Calculated properties

At the r²SCAN level, neutral Gaᵢ in Ga5 Sc1 Zn1 (P4/mmm) (28-atom cell, μi = μi(pure element)) shows a formation energy of 0.98 eV. According to mBEEF, a (010)-oriented Pt3 S4 Te2 surface (C2/m) (t_film = 11.3 Å) has a density of states within about 0.2 eV of the Fermi level of 0.378 states/eV per atom. At the r²SCAN level, Ba2 S1 Se1 Sr1 Te1 (Pm) shows a density of 4.632 g/cm³, a mean distance to the nearest neighbour of 3.243 Å, a lattice constant a of 8.102 Å, a lattice constant b of 4.647 Å, a lattice constant c of 11.44 Å and a β of the conventional cell of 90.44 °. According to WC, a (001)-oriented Pt1 Rh1 Sr4 surface (C2/c) (t_film = 8.3 Å) (remark: doubtful: it includes the strain energy of another functional's geometry) has a surface energy of 0.87 J/m2. At the r²SCAN level, a (010)-oriented Ag1 Cs2 S4 V1 surface (Fddd) (t_film = 7.0 Å) shows a surface energy of 0.21 J/m2. According to HSE06+D3(BJ), neutral Se_Zr in Hf2 Se2 Te4 Zr1 (P3m1) (36-atom cell, μi = μi(pure element)) (remark: doubtful: it includes the strain energy of another functional's geometry) has a formation energy of 4.38 eV. At the HSE06 level, Ga3 Mg2 Ru1 (R-3m) shows a density of states within about 0.4 eV of the Fermi level of 0.318 states/eV per atom. According to r²SCAN, Au2 In1 Zn2 (P4/mbm) has a lattice constant a of 7.889 Å, a lattice constant c of 2.883 Å, a density of 11.84 g/cm³, a mean distance to the nearest neighbour of 2.733 Å and a shortest distance between two atoms of 2.696 Å. At the r2SCAN+rVV10 level, O_S in Ag1 S1 Sb1 (Pnma) (on 1 of 8 sublattice sites) shows a substitution energy of -0.45 eV. According to HSE06, a (110)-oriented slab of Fe2 Ge1 Mn1 (roughly 8 Å in thickness, outermost Fe sites occupied by Ru) has a computed band gap of 0.00 eV. At the LDA level, neutral V_Cd (site 2 of 2) in Cd2 Se1 Te5 Zn4 (P3m1) (36-atom host supercell) (remark: doubtful) shows a computed widest gap near the Fermi level of 0.300 eV. At the LDA level, V substituting for Te (site 1 of 3) in alpha-As2Te3 (C2/m) (8.33% V) (remark: doubtful: the moment doesn't fit the electron count, so bands are partly filled on this k-mesh) shows a net spin moment of the cell of 2.187 μB and a largest spin moment on one atom of 1.842 μB.